{"compound": "Fe3Hf2Si", "space_group": "P6_3/mmc, hexagonal", "method": "r²SCAN", "site moments (Hf) [μB]": -0.45, "site moments (Fe) [μB]": 2.09, "site moments (Si) [μB]": -0.04}
{"compound": "OsYBaO6", "space_group": "P312, trigonal", "method": "r²SCAN", "site moments (Os) [μB]": 0.42}